bare Ir(111) slab, O atom (bonded to Mo, and to Ir of the surface) of intact adsorbed MoOCl4, adsorbed at an areal density of 0.98/nm² by RPBE ΔSCF on r2SCAN+rVV10 geometries (remark: its lab check passed, but had no case like this; partly dissociated, with a bond stretched by over 18%; at best metastable, as a reacted form is lower) => O 1s core-level binding energy relative to EF (calibrated against one experimental peak) 530.18 eV
monoclinic (P21/c) Hf0.5Zr0.5O2 with N on 3.12% of the anion sites and compensating vacancies on 1.56% of the O sites, stress-free, one quasi-random Hf16Zr16O61N2 cell by r2SCAN+rVV10 => one third of the trace of the static dielectric tensor at fixed strain 18.4, smallest principal static relative permittivity, strain-clamped 15.6, middle principal static relative permittivity at fixed strain 19.3, maximum principal static dielectric constant, strain-clamped 20.4
cyclo[CH₂CH₂CH₂CH₂CH₂CH]* → cyclo[CH₂CH₂CH₂CH₂CHCH]* + H* on Mo(321) by optB88-vdW//rev-vdW-DF2 (remark: not checked against measurements) => ΔE_rxn (species adsorbed separately) -0.49 eV
cubic scandia, defect pair of an O vacancy and a N-on-O substitution, charge +1, atom: Sc with 1 N at 1.99 Å and 4 O at 2.02 to 2.14 Å, 2.0 Å from the defect by HSE06 ΔSCF on r2SCAN geometries (remark: such values missed their lab check, which had only other elements) => Sc 2p XPS chemical shift vs. the equivalent site in the defect-free crystal -0.91 eV, Sc 2p core-level shift with respect to the site-averaged pristine bulk value -0.94 eV
unsupported (101) nanosheet comprising 6 cationic layers of t-HfO₂ (P42/nmc), indexed with a = 3.6 Å, b = 3.6 Å, c = 5.2 Å, no adsorbates, Mg-doped in the second cation layer, 1 Mg on Hf sites and 1 O vacancy per 45 Å² cell by one-shot HSE06 on r2SCAN+rVV10 orbitals and geometries (remark: not checked against measurements; the doped film is only metastable; the k-mesh can miss a band edge) => IE (dopant-side face) 7.22 eV, IP (far surface) 7.91 eV, electron affinity χ on the dopant side 1.97 eV, electron affinity Eea of the film face away from the dopants 2.65 eV, calculated energy gap (counting any surface states) 5.26 eV
CH₃CO on Rh(211) by rev-vdW-DF2 => q_Bader(ads) -0.20 e, adsorbate-induced work function change, one adsorbate per 1.07 nm² -0.36 eV, highest-frequency harmonic mode of the adsorbate 3035 cm^-1
amorphous SiO2 with 4.1 OH per nm², reaction [C4H7O2]* + MoO2Cl2 → Cl* + [C4H7O2]MoO2Cl at a full inhibitor layer of butanoic acid (bound by nPrCOOH + OH* → C4H7O2* + H2O; 3.4 per nm²), 1.45 nm² cell, gas at 10 Pa by transition-state theory on r2SCAN+rVV10 (remark: not checked against measurements; one patch of a glass that a learned potential made; the slab has a lower form; with estimated vibrations) => base-10 logarithm of the Arrhenius A factor for reaction from the adsorbed precursor state in s⁻¹ at 400 °C 13.2, log10 of the surface reaction rate constant relative to the adsorbed state, k in s⁻¹, T = 400 °C -1.2
diamond cubic silicon, interstitial Cr atom, 1 × 10^20 defects per cm^3, each with charge +1 and 5 unpaired electrons, no phonon scattering by free carriers by HSE06 (partly with r2SCAN force constants) + T-matrix and Boltzmann transport (remark: the same calculation in r2SCAN missed its lab check on dopants that give free carriers; leaves out scattering by the defect's spin or reorientation) => phononic thermal conductivity kph at 200 K 139 W/m-K, phononic thermal conductivity kph at 400 K 70.6 W/m-K, phononic thermal conductivity kph at 600 K 48.8 W/m-K
the gas-phase ion-pair formation e⁻ + InH2(NMe3) → InH2⁻ + NMe3⁺ + e⁻ by CCSD(T)//ωB97X-D3(BJ) (remark: not checked against measurements) => 0 K thermochemical limit for the reaction 7.25 eV
ZrO₂ (polar orthorhombic Pca2₁) doped with Pb on 9.38% of the cation sublattice and charge-balanced by vacancies on 4.69% of O sites, fully relaxed, single Zr₂₉Pb₃O₆₁ SQS by r2SCAN+rVV10 => mean Bader net atomic charge on lead 1.36 e, mean Bader net atomic charge on zirconium 2.68 e, mean Bader net atomic charge on oxygen -1.34 e
gas-phase electron-impact dissociative ionization GeOCl₂ + e⁻ → O⁺ + GeCl₂ + 2e⁻ by r2SCAN-D4//ωB97X-D3(BJ) (remark: not checked against measurements) => 0 K thermochemical limit for the reaction 17.13 eV
pre-reaction complex of the gas-phase oxidative addition PtCl₂(CO)₂ + H₂O → PtH(OH)Cl₂(CO)₂, singlet spin state by ωB97X-D3(BJ) => molar entropy at 298 K and 1 bar referenced to the isolated reactants -108.7 J/(mol K), total Hirshfeld charge of the reactant 1 fragment 0.02 e